| crystal | symmetry | case | theory | remark | result |
|---|---|---|---|---|---|
| ordered PdIn0.75Al0.25 | No. 123 | neutral Pd-on-In antisite defect (next to 1 Al, 5 In and 8 Pd), 32 atoms per supercell | N12 | - | near-Fermi-level density of states (DOS, window half-width ≈ 0.4 eV) 0.362 states/eV per atom |
| D022 Ga3Hf | No. 139 | In on the Ga site (site 2 of 2), sublattice concentration 1/27 | r2SCAN+SOC | doubtful: it includes the strain energy of another functional's geometry | substitution energy E_sub 0.43 eV |
| Ge2HfRh3 | No. 194 | Nb on the Hf site, sublattice concentration 1/6 | HSE06 hybrid DFT | - | near-Fermi-level density of states (DOS, window half-width ≈ 0.4 eV) 0.215 states/eV per atom |
| Cd4HgS3Te2 | No. 8 | - | r2SCAN+D4 | - | E_f -0.62 eV atom⁻¹ |